DFT results

crystal	symmetry	case	method	remark	result
YB2C2	P4/mbm	(1 0 1) facet, 5.8 Å film	PBE	doubtful: it includes the strain energy of another functional's geometry	specific surface energy 2.01 J/m2
Mo2SeSTe2	-	sheet	PBE0@PBE	doubtful	ionization energy 6.29 eV